First-principles data

Within r2SCAN, Zr4CoBi2 (space group I4/mcm) is found to have a magnitude of the Co quadrupole coupling constant of 43.0 MHz, a max. NQR freq. (Co) of 9.22 MHz, an electric field gradient (EFG) V_zz at bismuth nuclei of 13.1 ×10²¹ V/m², a η_Q(Bi) of 0.56, a magnitude of the Bi quadrupole coupling constant of 133 MHz and a max. NQR freq. (Bi) of 21.6 MHz. Within r2SCAN, SrGeRuO5 (space group C2/c) is found to have an elastic constant C11 of 199 GPa, an elastic constant C12 of 79.4 GPa, an elastic constant C13 of 58.9 GPa, an elastic constant C22 of 255 GPa, an elastic constant C23 of 79.9 GPa and an elastic constant C33 of 244 GPa. Ba4ZnIr3O12 (space group R-3m) was studied in r2SCAN, where its number of electrons in occupied 2p states per O atom equals 5.0 and its occupied O 2p band center relative to the Fermi level equals -3.85 eV. PdSO4 (space group C2/c) was studied in r2SCAN, where its hole effective mass at 9° from the c axis equals 2.7 m0, its m_h* (∥ b) equals 6.7 m0 and its hole effective mass at 9° from the a* axis equals 14 m0. Cs2CdNiF6 (space group Fm-3m) was studied in r2SCAN+U, where its energy above the convex hull equals 17 meV/atom and its crystal density equals 5.67 g cm⁻³. PaOI (space group C2/m) was studied in r2SCAN+rVV10, where its shortest Pa–O distance equals 2.30 angstrom and its shortest Pa–I distance equals 3.25 angstrom. Within r2SCAN, EuPd2Si2 (space group I4/mmm) is found to have a mean Bader charge on europium atoms of 1.42 e, a mean Bader charge on palladium atoms of -0.76 e and a mean Bader charge on silicon atoms of 0.05 e. Cs2LiGaAs2 (space group Ibam) was studied in r2SCAN+rVV10, where its electric field gradient (EFG) V_zz at cesium nuclei equals -2.83 ×10²¹ V/m², its η_Q(Cs) equals 0.25, its magnitude of the Cs quadrupole coupling constant equals 0.235 MHz, its max. NQR freq. (Cs) equals 0.050 MHz, its electric field gradient (EFG) V_zz at lithium nuclei equals 0.132 ×10²¹ V/m² and its η_Q(Li) equals 0.37. La3Pt4In4 (space group Immm) was studied in r2SCAN, where its reflectivity for light of wavelength 450 nm equals 50 %, its reflectivity for light of wavelength 550 nm equals 45 %, its reflectivity for light of wavelength 633 nm equals 47 % and its reflectivity for light of wavelength 650 nm equals 47 %. Within r2SCAN+U, Mg14TiVO16 (space group Pmmm) is found to have a Bader volume averaged over Mg sites of 4.5 Å3, a Bader volume averaged over Ti sites of 9.5 Å3, a Bader volume averaged over V sites of 9.3 Å3 and a Bader volume averaged over O sites of 13.9 Å3. Within r2SCAN+rVV10 shifted to the HSE06 gap, Rb6O2Se (space group P31m) is found to have a RI at 589 nm (polarization ⊥ c) of 1.92 and an index of refraction along c at a wavelength of 589 nm of 1.97. Ta5V (space group Cmmm) was studied in r2SCAN, where its DOS at E_F with SOC equals 1.08 per eV per atom and its cohesive energy E_c including the spin-orbit interaction equals 7.02 eV per atom. Y2Ir2Ga (space group C2/c) was studied in r2SCAN, where its number of electrons in occupied 4p states per Ga atom equals 2.3 and its occupied Ga 4p band center relative to the Fermi level equals -3.19 eV. HfVPd6 (space group P4/mmm) was studied in r2SCAN, where its magnetic polarization J equals 0.16 T and its P(E_F) equals 59 %. Within r2SCAN, Na8Sn4O11 (space group P1) is found to have a formation energy of -1.80 eV per atom. Within r2SCAN, BaPtZnSn2 (space group P4/nmm) is found to have an unscreened plasma energy of the conduction electrons of 4.69 eV, a minimum principal-axis bare plasma energy ħω_p,min of 3.40 eV, a lowest plasmon energy of 11.73 eV, a −Re(ε)/Im(ε) at a wavelength of 633 nm of 0.20, a solar absorptivity of the opaque material of 43 % and a luminous transmittance of a 10 nm thick film of 33 %. Within r2SCAN, Sc2Pd4In3 (space group P-3m1) is found to have a Bader volume averaged over Sc sites of 10.9 Å3, a Bader volume averaged over Pd sites of 20.8 Å3 and a Bader volume averaged over In sites of 19.2 Å3. Y3TeO7 (space group Cmcm) was studied in r2SCAN, where its shortest Te–O distance equals 2.03 angstrom and its shortest Y–O distance equals 2.20 angstrom. Within r2SCAN+rVV10, C14H20Se4 (space group P2_1/c) is found to have a hole effective mass at 8° from the c axis of 2.9 m0, a m_h* (∥ b) of 3.7 m0 and a hole effective mass at 8° from the a* axis of 12 m0. Y2FeIrSi2 (space group P-4m2) was studied in r2SCAN, where its Y 4d projected DOS at the Fermi level (states/eV per Y atom) equals 0.56, its Fe 3d projected DOS at the Fermi level (states/eV per Fe atom) equals 0.66, its Ir 5d projected DOS at the Fermi level (states/eV per Ir atom) equals 0.18 and its Si 3p projected DOS at the Fermi level (states/eV per Si atom) equals 0.18. Within r2SCAN, Hf6PtSn2 (space group P-62m) is found to have a density of states at the Fermi energy of 0.59 per eV per atom. Within r2SCAN, FeSi64 (space group P-43m) is found to have a mean Bader charge on iron atoms of 0.23 e and a mean Bader charge on silicon atoms of 0.00 e. BiHfNbO6 (space group P4_2nm) was studied in r2SCAN, where its number of electrons in occupied 4d states per Nb atom equals 2.5, its normalized first moment of the occupied Nb 4d projected density of states about the VBM equals -4.46 eV, its number of electrons in occupied 2p states per O atom equals 4.9 and its normalized first moment of the occupied O 2p projected density of states about the VBM equals -3.15 eV. Within r2SCAN, LaMgRu2Ge2 (space group P4mm) is found to have a shortest Ru–Ge distance of 2.45 angstrom, a shortest Mg–Ru distance of 2.83 angstrom and a shortest La–Ru distance of 3.08 angstrom.